DFT results

DFT-r2SCAN predicts that an O atom (bonded to 2 In and 1 Ga; 3.40 Å from the defect) at an O vacancy (charge +2; the missing O was bonded to 2 In and 1 Zn; nearest metals Zn at 1.7 Å, In at 2.5 Å, In at 2.6 Å, In at 3.4 Å and In at 3.5 Å) in non-crystalline In–Ga–Zn oxide with [In]:[Ga]:[Zn] = 10:1:1 (remark: not checked against measurements; a learned potential made the glass; without the cell's charged background, about 0.2 eV higher per unit of positive charge; with the core hole its sign may differ) has an initial-state contribution to the O 1s binding energy shift from the average over O atoms in the defect-free film of -0.03 eV and an initial-state oxygen 1s core-electron binding energy minus that of the same atom without the defect of 0.33 eV.
LAK on r²SCAN geometries gives an O atom (bonded to 3 Ga; 2.47 Å from the defect) at interstitial H (charge -1; as a hydroxyl; nearest metals Ga at 2.4 Å, Ga at 2.4 Å, Ga at 2.6 Å, Ga at 2.6 Å and Ga at 2.6 Å) in Ga₂O₃ in the amorphous state (remark: such values missed their lab check; a learned potential made the glass; metals trap two of the electrons; includes a lasting rearrangement of the glass) a nuclear quadrupole coupling constant C_Q of ¹⁷O of 6.05 MHz.
DFT-HSE06 predicts that the Mg–vacancy pair (Mg_{C}–Vac_{C}) in cubic C in Fd-3m (ground-state structure at each charge state q) has a variation in defect formation energy with Fermi level at the top of the valence band, charge state -2, isotropic volume change of -1.5% of 281 meV, a variation in defect formation energy with Fermi level at the top of the valence band, charge state -2, isotropic volume change of +1.5% of -285 meV, an E_f(ε) − E_f(0) for charge state q = -2 with EF at the VBM, biaxial strain ε = -2% in the (001) plane, most favorable orientation of 318 meV, an E_f(ε) − E_f(0) for charge state q = -2 with EF at the VBM, biaxial strain ε = +2% in the (001) plane, most favorable orientation of -1222 meV, a strain-induced shift in formation energy for the lowest-energy defect orientation, uniaxial stress along [110], -1% strain, q = -2, EF = E_VBM of -33 meV and a strain-induced shift in formation energy for the lowest-energy defect orientation, uniaxial stress along [110], +1% strain, q = -2, EF = E_VBM of -387 meV.
ωB97X-D3(BJ) predicts that the gas-phase abstraction reaction of GeH₄ with NH₂ to give GeH₃ and NH₃ has a change in entropy from reactants to products at 298 K and 1 bar of 10.3 J/(mol K) and a change in zero-point energy on reaction of 14.6 kJ mol⁻¹.